Simulation summary

At the PBEsol level, Sn<sub>2</sub>SiGeO<sub>8</sub> (Cmmm, no. 65) (at 2 gigapascals) shows an orientationally averaged effective hole mass (harmonic average) of 1.347 m0.
According to PBEsol, Hf<sub>3</sub>TiO<sub>8</sub> (hafnium titanium oxide) (P-4m2, no. 115) (at the lattice parameters of Hf<sub>3</sub>ZrO<sub>8</sub>) has a mean NN distance of 2.028 Å and a ⟨d<sub>NN</sub>⟩ (Ti site, 4-fold coordination) of 1.994 Å.
According to HSE06, pre-perovskite lead titanate (I4/m, no. 87) has a theoretical minimum direct band gap of 3.676 eV.
At the revPBE level, ZrTi<sub>3</sub>O<sub>8</sub> (zirconium titanium oxide) (Cm, no. 8) ((100)-plane biaxial strain: -1%) shows a theoretical E<sub>gap</sub> of 2.89 eV.